DFT results

| formula | space group | case | theory | remark | workfunction [eV] |
|---|---|---|---|---|---|
| TiMn2Ga3 | - | (100) film, about 8 Å thick ({110} on the underlying tetragonal axes), with Al for the outermost Ga | r2SCAN | doubtful | 4.38 |
| orthorhombic Ag-Cu compound AgCu₉ (100) surface | Cmmm | thickness t = 3.6 Å | r2SCAN | - | 4.64 |